Q: What does hybrid DFT (HSE06) give for CaCu4Cd in F-43m?
A: The calculated band gap is 0.0 eV.

Q: What does WC give for ordered Sc0.5Ga0.5N in C2/m (same cell size and shape as ScInN2)?
A: The calculated band gap is 0.8 eV.

Q: What does hybrid DFT (HSE06) give for the barium lanthanum zirconium oxide Ba2LaZrO6 in C2/m?
A: The calculated band gap is 0.0 eV.

Q: What does DFT (PBEsol) give for ordered Sb2Se0.5Te2.5 in C2/m?
A: The calculated band gap is 0.0 eV.

Q: What does GW (G0W0@HSE06) give for CsLiTeBr6 in P312?
A: The calculated band gap is 4.6 eV.

Task: estimate the HISS result for Ga2Al3As4Bi in R3m.
Answer: calculated band gap 0.4 eV

Q: What does HISS give for HfZrSiP in R3m (same cell size and shape as HfZrAsP)?
A: The calculated band gap is 0.0 eV.

Q: What does hybrid DFT (HSE06) give for intermetallic Zr3Ag in Pm-3n?
A: The calculated band gap is 0.0 eV.